Simulation summary

- rutile TiO2 with 1 Be for Ti and 2 Ta for Ti in 8 formula units, lowest arrangement found, stress-free, space group Cm, the ideal rutile cell's axes a ≤ b: DFT-PBEsol (remark: not checked against measurements; the rutile cell is partly reconstructed; the cell is polar, so this may be a frozen ferroelectric's response; undoped rutile TiO2 comes out much too soft; includes local shifts around the defects) ionic polarization calculated from formal charges 19.8 μC/cm2
- reaction Si(OH)3(CH3) + H2O2 → Si(OH)3(OCH3) + H2O in aqueous solution, undissociated molecules at 1 mol/L in pure water, no explicit solvent: r²SCAN-D4/SMD//B3LYP-D4 (remark: checked against only a few measurements) free-energy change ΔG from reactants to products at 25 °C -323.1 kJ/mol
- Rh (space group Fm-3m, No. 225), vacancy-trapped carbon, C next to 5 Rh, including the vacancy's formation, C taken from diamond: r²SCAN+rVV10 on rescaled r²SCAN geometries (remark: not checked against measurements) E_sol (no ZPE) 2.48 eV
- amorphous InGaZnO4 (cooled at 270 K/ps), Zn atom (neighbours O at 1.92, 1.95, 2.07 and 2.13 Å; nearest metal Zn at 2.71 Å), defect-free, quenched sample 3: r²SCAN ΔSCF (remark: not checked against measurements; a learned potential made the glass) Zn 2p core-level shift (CLS) from the mean Zn binding energy in the pristine film 0.25 eV
- gas-phase ion-pair formation e⁻ + AlCl2(OtBu) → AlCl2⁻ + OtBu⁺ (rearranged) + e⁻: r²SCAN-D4//ωB97X-D3(BJ) (remark: not checked against measurements) thermochemical threshold E_th(0 K) 8.51 eV
- SnSr (space group Cmcm, No. 63), r2SCAN structure, axes c < a < b: HSE06 + Boltzmann transport with a constant mean free path (remark: not checked against measurements) transverse ordinary magnetoresistance Δρ/ρ_0 (three-axis mean, B × mean free path = 100 T·nm) 1.0 %, transverse ordinary magnetoresistance Δρ/ρ_0 (three-axis mean, B × mean free path = 1000 T·nm) 41 %, longitudinal orbital magnetoresistance Δρ/ρ at Bℓ = 100 T nm, averaged over three axes 0.37 %, longitudinal orbital magnetoresistance Δρ/ρ at Bℓ = 1000 T nm, averaged over three axes 7.7 %
- a-Si3N4 surface bearing 4.3 NH2 groups and 4.3 NH groups per nm², reaction [C2H3O2]* + Hf(NMe2)4 → NMe2* + [C2H3O2]Hf(NMe2)3 (Hf(NMe2)4 = tetrakis(dimethylamido)hafnium) at a full inhibitor layer of acetic acid (bound by AcOH + NH2* → C2H3O2* + NH3; 4.3 per nm²), 1.16 nm² cell: rev-vdW-DF2//r²SCAN+rVV10 (remark: not checked against measurements; an unconfirmed saddle; its edge-sharing tetrahedra may be unusually reactive; one patch of a glass that a learned potential made; the slab has a lower form) E_TS − E(separated reactants) 1.00 eV, activation barrier relative to the adsorbed state 1.70 eV
- α-quartz SiO2, S_O defect, net spin 1 μB at charge +1 and 0 μB at charge 0: DD-r²SCAN (remark: such values missed their lab check) E_rel (q = +1, from the q = 0 geometry) 1.14 eV, Huang–Rhys factor in charge state +1, starting from the geometry of charge state 0 21, effective phonon energy at charge +1, +1/0 configuration coordinate 45 meV, E_rel (q = 0, from the q = +1 geometry) 1.19 eV, Huang–Rhys factor in charge state 0, starting from the geometry of charge state +1 20, effective phonon energy at charge 0, +1/0 configuration coordinate 50 meV
- Be/Sn co-substituted wurtzite AlN with cation-site fractions of 16.7% Be and 16.7% Sn, stress-free, one quasi-random Al32Be8Sn8N48 cell: r²SCAN+rVV10 (remark: not checked against measurements) lattice parameter a 3.128 angstrom, lattice constant c 5.022 angstrom
- hydrogen interstitial in a-In2O3, charge -1, as a hydroxyl whose O is bonded to In at 2.19 Å, In at 2.27 Å, In at 2.29 Å, with the next O 2.18 Å from H: DFT-r2SCAN (remark: a learned potential made the glass; this method's wavenumbers just missed their lab check) O-H stretching mode frequency (harmonic) 3624 cm-1, O–H bond length 0.973 angstrom, Bader charge on H 0.61 e
- the gas-phase ion-pair formation e⁻ + SiMe(CF3) → Si(CF3)⁺ (rearranged) + CH3⁻ + e⁻: r²SCAN-D4//ωB97X-D3(BJ) (remark: not checked against measurements) thermochemical threshold E_th(0 K) 9.94 eV
- (2×1)-reconstructed Si(100) carrying one H on every dimer atom, etch step F2(g) → F (on a further Si and a further Si) + F (on its neighbour Si), with the surface's Si-Si parted (the first reaction of F2 near the Si-Si back bond of (*Si)2(*SiH)SiF), 1.18 nm² cell: RPBE//r²SCAN+rVV10 (remark: not checked against measurements) energy of the product relative to the separated reactants -4.71 eV
- the gas-phase dissociation InH2Cl → InH2 + Cl: PBE0-D3(BJ)//ωB97X-D3(BJ) (remark: not checked against measurements) bond cleavage energy at 0 K 4.15 eV
- bare monoclinic HfO2(001), surface O atom (bonded to 4 Hf; 2.6 Å below the surface's top heavy atom; one of 4 alike): PBEsol ΔSCF on r²SCAN+rVV10 geometries (remark: its lab check passed, but had no case like this; the surface is metastable, as it has a lower form) O 1s photoelectron peak position on a vacuum-referenced binding-energy scale calibrated with one experimental line 536.27 eV, XPS chemical shift of O 1s from the substrate component 0.08 eV
- bare Ru(0001) slab, reaction HfCp(NMe2)3 → Hf(C5H5)(NMe2)2* + NMe2* (HfCp(NMe2)3 = (cyclopentadienyl)tris(dimethylamido)hafnium) at a full inhibitor layer of 1,2,4-triazole (bound by triazole → C2H3N3*; 3.8 per nm²), 1.57 nm² cell: rev-vdW-DF2//r²SCAN+rVV10 (remark: not checked against measurements; a structure isn't fully relaxed; from a constrained structure, not a true saddle; the inhibitors move aside, over an unknown barrier) E_TS − E(separated reactants) 2.15 eV, activation barrier relative to the adsorbed state 2.91 eV, ΔE_TS, inhibited minus uninhibited surface, each at its best site 3.92 eV
- the gas-phase dissociative electron attachment e⁻ + AlCl2(hfac) → AlCl(hfac) + Cl⁻, hfac: hexafluoroacetylacetonato: PBE0-D3(BJ)//ωB97X-D3(BJ) (remark: not checked against measurements) thermochemical threshold E_th(0 K) 0.93 eV
- surface-fluorinated monoclinic ZrO2(-111) (F coverage: 18.0 atoms/nm²), reaction ZrCl* + F* + HCl(g) → ZrCl2* + HF(g) at a top Zr atom (originally bonded to already come out onto the surface, 6.4 Å from its site, and has 6 F), in a rebuilt form of the surface, 1.33 nm² cell: HSE06-D3(BJ)//r²SCAN+rVV10 (remark: not checked against measurements; the surface has many rebuilt forms, and lower ones may exist; the surface is metastable, as it has a lower form) ligand uptake energy (negative = exothermic) 0.17 eV
- Ba-doped polar orthorhombic HfO2 (Pca2₁) with Ba on 3.12% of cation sites and charge-compensating vacancies on 1.56% of O sites, (001) film at +3% biaxial strain, one quasi-random Hf31BaO63 cell, single domain, axis 1 the long one and 3 along the polarization as counted from fluorite: DFT-PBEsol (remark: not checked against measurements) effective thin-film piezoelectric coefficient d33,f (substrate-clamped, along the surface normal) -14.29 pm/V
- amorphous Al2O3 surface bearing 7.2 OH groups per nm², reaction [C4H9O3P]H* + Ru(EtCp)2 → [C4H9O3P]Ru(EtCp)* + EtCpH (Ru(EtCp)2 = bis(ethylcyclopentadienyl)ruthenium) at a full inhibitor layer of butylphosphonic acid (bound by BuPO3H2 + OH* → PC4H10O3* + H2O; 5.4 per nm²), less one molecule per cell,, 1.11 nm² cell: ωB97M-V//r²SCAN+rVV10 (remark: not checked against measurements; one patch of a glass that a learned potential made; the reference layer relaxed to a lower form; the slab has a lower form) E_TS − E(separated reactants) 1.75 eV, activation barrier relative to the adsorbed state 2.78 eV, energy change of reaction from isolated reactants to adsorbed products 0.88 eV, reaction energy between isolated reactants and isolated products 1.41 eV
- Mo_Ta in a-TaB2, mean over sites: PBEsol on r²SCAN geometries (remark: not checked against measurements; a learned potential made the glass) substitutional formation energy referenced to bulk Mo and bulk Ta 0.70 eV
- isolated system of one neutral arsenic atom and one neutral selenium atom, lowest electronic state found, spin-unrestricted: scalar-relativistic r²SCAN total spin squared ⟨S²⟩ at an interatomic distance of 0.6 Å 3.76, total spin squared ⟨S²⟩ at an interatomic distance of 0.7 Å 0.78, total spin squared ⟨S²⟩ at an interatomic distance of 0.8 Å 0.77, total spin squared ⟨S²⟩ at an interatomic distance of 0.9 Å 0.76, total spin squared ⟨S²⟩ at an interatomic distance of 1 Å 0.76, total spin squared ⟨S²⟩ at an interatomic distance of 1.1 Å 0.76
- gas-phase ion-pair formation e⁻ + SiHMe → SiMe⁺ + H⁻ + e⁻: ωB97M-V//ωB97X-D3(BJ) (remark: not checked against measurements) thermochemical threshold E_th(0 K) 9.29 eV
- the aqueous equilibrium [Cr(H2O)6]³⁺ + HPO4²⁻ ⇌ [Cr(HPO4)(H2O)5]⁺ + H2O, ligand, in any protonation state: phosphate: ωB97M-V/SMD//B3LYP-D4 with 12 explicit outer waters (remark: this method missed its lab check; the method's mean absolute error on like measurements is 1.8 log units) log10 of the complex formation constant at 25 °C 9.6, standard reaction free energy ΔG° at 25 °C -54.9 kJ/mol
- an isolated pair of neutral Y and Ag atoms, lowest electronic state found, relative to the separate atoms: scalar-relativistic CCSD(T) (remark: not checked against measurements) interatomic potential energy U(r) at r = 1.6 Å 14.99 eV, interatomic potential energy U(r) at r = 1.8 Å 6.054 eV, interatomic potential energy U(r) at r = 2 Å 1.819 eV, interatomic potential energy U(r) at r = 2.2 Å -0.260 eV, interatomic potential energy U(r) at r = 2.4 Å -1.269 eV
- gaseous In(acac)3⁻, doublet, anion of: tris(acetylacetonato)indium: ωB97X-D3(BJ) net atomic charge of indium in the Hirshfeld scheme 0.75 e, least positive Hirshfeld charge on one acetylacetonato ligand -0.97 e, most positive Hirshfeld charge on one acetylacetonato ligand -0.39 e, In Hirshfeld spin population 0.01, lowest Hirshfeld spin population on one acetylacetonato ligand 0.00, highest Hirshfeld spin population on one acetylacetonato ligand 0.98
- gaseous Si(NMe2)3⁺, singlet, cation of: tris(dimethylamido)silicon: ωB97X-D3(BJ) zero-point vibrational energy 6.909 eV
- isolated system of one neutral sulfur atom and one neutral hafnium atom, lowest electronic state found, relative to the separate atoms: scalar-relativistic PBE0 (remark: not checked against measurements; lacks spin-orbit coupling, which matters here) interatomic potential energy U(r) at r = 1.5 Å 9.702 eV, interatomic potential energy U(r) at r = 1.6 Å 3.567 eV, interatomic potential energy U(r) at r = 1.8 Å -3.198 eV, interatomic potential energy U(r) at r = 2 Å -5.704 eV
- SiMe4 adsorbed on bare C54-TiSi2(001), coverage 0.64 per nm², intact: r²SCAN+rVV10 (remark: the thin slab distorts; the surface is metastable, as it has a lower form) slab deformation energy 0.07 eV, deformation energy of the adsorbate 0.05 eV, interaction term of the adsorption energy, with adsorbate and surface in their deformed geometries -0.83 eV, nonlocal vdW term of the adsorption energy -0.38 eV
- Cu(111) (clean surface), surface Cu atom (bonded to H and 9 Cu; level with the adsorbate-free surface's top heavy atom; one of 3 alike) beside the adsorbed product of the step EtSH → SEt* + H* (EtSH dissociates at a bond to H), coverage 1.14 per nm²: RPBE ΔSCF on r²SCAN+rVV10 geometries (remark: its lab check passed, but had no case like this; the product may have lower forms) Cu 2p3/2 XPS peak position on a Fermi-referenced binding-energy scale calibrated with one measured line 932.71 eV, XPS chemical shift of Cu 2p3/2 from the substrate component -0.10 eV
- As_2O≡Ga• centre near the interface of Al2O3 on Ga-terminated GaAs(001), 0.5 Å into the GaAs from interface 2, the lower cation-terminated (001) face of GaAs against Al2O3, total charge 0, reaction: Ga• + NH3 → Ga-NH2 + H: HISS + transition-state theory with a kT/h prefactor (remark: one path at one site in one model; the released atom ends up bonded, not free; not checked against measurements) log10 k_−1 (k_−1 in s⁻¹, reverse step, ZPE-corrected) at 125 °C 6.4, log10 k_−1 (k_−1 in s⁻¹, reverse step, ZPE-corrected) at 400 °C 9.3
- IrSi (space group Pnma, No. 62), (102) face, outer planes as cut: Si/Ir/Si/Ir at depths of 0.0/0.1/0.4/1.0 Å, axes: 5.6 × 3.3 × 6.3 Å: rev-vdW-DF2 (remark: not checked against measurements) γ_surf 2.9 J m-2
- (3-dimethylaminopropyl)dimethylindium adsorbed on hydroxylated wurtzite ZnO(0001), with 5.6 bridging OH per nm², coverage 0.92 per nm², intact: rev-vdW-DF2//r²SCAN+rVV10 (remark: not checked against measurements; partly dissociated, with a bond stretched by over 18%; the slab has an unscreened polarization field; a bond of the surface opens) binding energy to the surface (negative if bound) -1.48 eV